DFT results

crystal & symmetry & functional & formation energy per atom [eV/atom] \\
\hline
Na$_2$In$_3$Ge & Cm, No. 8 & DFT-r2SCAN & -0.21 \\
Hf$_2$RhAu$_3$ & P4mm, No. 99 & DFT-r2SCAN & -0.71 \\
La$_2$RuRh$_3$Si$_4$ & P$\bar{4}$m2, No. 115 & DFT-r2SCAN & -1.09 \\
Ni3InAl2 & P4/mmm & DFT-r2SCAN & -0.48 \\
MgCo$_5$(P$_2$O$_7$)$_4$ & P1, No. 1 & r²SCAN+U & -2.08 \\
Hf$_2$In$_5$ & P4/mbm, No. 127 & DFT-r2SCAN & -0.25 \\
YScIr & P$\bar{6}$2m, No. 189 & DFT-r2SCAN & -0.81 \\
BaNi$_2$Ga & P6$_3$/mmc, No. 194 & DFT-r2SCAN & -0.31 \\